DFT results

We ran LAK on r2SCAN geometries on an O atom (bonded to 2 In, 1 Ga and 1 Zn; 2.27 Å from the defect) at interstitial H (charge -1; as a hydroxyl; nearest metals Zn at 2.4 Å, Ga at 2.5 Å, In at 2.5 Å, In at 2.8 Å and Ga at 3.2 Å) in low-density a-InGaZnO<sub>4</sub> model with ρ = 5.53 g·cm⁻³ (remark: such values missed their lab check; a learned potential made the glass; metals trap two of the electrons, and in HSE06 such forms are almost never as stable as charge +1; includes a lasting rearrangement of the glass) and found that its C_Q(¹⁷O) is 3.18 MHz.